DFT-r2SCAN predicts that a (110)-oriented surface of Y5ScAl4 [P4/mmm] (thickness t = 5.0 Å) has a surface energy of 1.1 J/m2.

DFT-HSE06 predicts that a (010)-oriented surface of TiSi3C4 [Cm] (thickness t = 6.3 Å) has a mean distance to the nearest neighbour of 1.825 Å, a distance between the film's outermost nuclei of 4.997 Å and a shortest distance between two atoms of 1.765 Å.

HISS predicts that Zr_Ca in calcium-intercalated graphite (CaC6) (1/8 substitution) has a density of states within about 0.4 eV of the Fermi level of 0.143 states/eV per atom.

DFT-PBEsol gives neutral Mg_Ga in InGaMgO4 [R3m] (28 atoms per supercell) a net spin moment of the cell of 0.999 μB and a largest spin moment on one atom of 0.208 μB.

WC predicts that neutral Vac_Cd (site 4 of 4) in Cd4Hg2Se5Te [Cm] (36-atom supercell, referenced to the pure elements) (remark: doubtful: it includes the strain energy of another functional's geometry) has a formation energy of 2.8 eV.

HSEsol gives a neutral Ca vacancy in Ca2Sc2Sb2P [I4/mmm] (35-atom cell) a density of states within about 0.4 eV of the Fermi level of 0.360 states/eV per atom.

DFT-PBEsol predicts that a (110)-oriented surface of Mg2PdBi [P4/mmm] (thickness t = 9.3 Å) has a work function of 4.0 eV.

DFT-PBEsol gives a (101)-oriented surface of Ti2RuNi2Al5 [P4/mmm] (thickness t = 8.6 Å) a work function of 4.0 eV.